Relaxed structures from a DFT study of gaseous Ir(iPr-amd)(C2H4); name: (N,N'-diisopropylacetamidinato)(ethylene)iridium

They can include metastable forms and fragments. An ion may have rearranged or come apart. Learned potentials proposed many of the starting structures.

The neutral form of Ir(iPr-amd)(C2H4) (10 C, 21 H, 1 Ir and 2 N atoms, singlet), relaxed in ωB97X-D3(BJ):
34
pbc="F F F"
Ir -0.767 1.253 -0.1
C 1.81 2.043 2.294
C 2.247 0.943 1.33
C 3.406 1.404 0.44
N 1.108 0.557 0.518
C 0.852 -0.655 0.063
C 1.665 -1.895 0.308
N -0.28 -0.608 -0.641
C -1.111 -1.757 -0.958
C -1.941 -1.473 -2.207
C -1.983 -2.168 0.232
H 1.471 2.927 1.729
H 2.641 2.349 2.949
H 0.973 1.7 2.921
H 2.585 0.079 1.932
H 3.083 2.255 -0.18
H 4.273 1.716 1.044
H 3.727 0.598 -0.239
H 1.273 -2.436 1.183
H 1.618 -2.568 -0.558
H 2.716 -1.642 0.502
H -0.429 -2.593 -1.195
H -2.677 -0.679 -2.015
H -2.488 -2.376 -2.52
H -1.294 -1.147 -3.035
H -1.362 -2.44 1.101
H -2.629 -1.33 0.533
H -2.618 -3.032 -0.022
C -2.826 1.494 -0.269
C -2.157 2.041 -1.41
H -3.223 2.184 0.491
H -3.414 0.572 -0.347
H -2.053 3.135 -1.487
H -2.196 1.549 -2.388

The cation of Ir(iPr-amd)(C2H4) (10 C, 21 H, 1 Ir and 2 N atoms, charge +1, doublet), relaxed in ωB97X-D3(BJ):
34
pbc="F F F"
Ir -1.35 0.338 -0.187
C -1.647 -1.287 3.04
C -0.213 -0.943 2.654
C 0.35 0.223 3.467
N -0.183 -0.607 1.229
C 0.811 -0.73 0.397
C 2.178 -1.282 0.618
N 0.347 -0.225 -0.795
C 1.15 0.037 -1.995
C 1.783 1.426 -1.915
C 0.325 -0.169 -3.258
H -2.302 -0.409 2.913
H -1.697 -1.591 4.096
H -2.037 -2.112 2.424
H 0.42 -1.834 2.802
H -0.252 1.131 3.303
H 0.327 -0.016 4.541
H 1.391 0.444 3.187
H 2.36 -2.122 -0.07
H 2.934 -0.508 0.415
H 2.298 -1.633 1.649
H 1.948 -0.724 -1.979
H 1.005 2.205 -1.896
H 2.423 1.601 -2.793
H 2.401 1.54 -1.012
H -0.182 -1.145 -3.248
H -0.427 0.624 -3.38
H 0.984 -0.133 -4.138
C -2.759 0.646 -1.739
C -2.126 1.866 -1.455
H -3.752 0.438 -1.312
H -2.52 0.055 -2.628
H -2.63 2.611 -0.823
H -1.359 2.284 -2.115

The anion of Ir(iPr-amd)(C2H4) (10 C, 21 H, 1 Ir and 2 N atoms, charge -1, doublet), relaxed in ωB97X-D3(BJ):
34
pbc="F F F"
Ir -1.102 1.087 0.046
C 1.936 2.293 1.818
C 2.169 1.039 0.972
C 2.907 1.389 -0.328
N 0.889 0.44 0.687
C 0.676 -0.837 0.418
C 1.725 -1.931 0.451
N -0.59 -1.035 0.089
C -1.132 -2.278 -0.4
C -1.077 -2.318 -1.934
C -2.576 -2.407 0.091
H 1.25 2.967 1.28
H 2.882 2.82 2.032
H 1.45 2.025 2.769
H 2.811 0.349 1.56
H 2.265 2.045 -0.937
H 3.866 1.902 -0.132
H 3.112 0.479 -0.917
H 1.375 -2.79 1.045
H 1.932 -2.296 -0.568
H 2.669 -1.574 0.883
H -0.556 -3.144 -0.012
H -1.617 -1.444 -2.333
H -1.531 -3.241 -2.339
H -0.035 -2.255 -2.29
H -2.604 -2.436 1.192
H -3.141 -1.517 -0.23
H -3.064 -3.315 -0.305
C -2.833 1.989 -0.585
C -1.828 2.993 -0.181
H -3.734 1.871 0.044
H -3.098 1.916 -1.656
H -2.019 3.582 0.734
H -1.379 3.631 -0.964
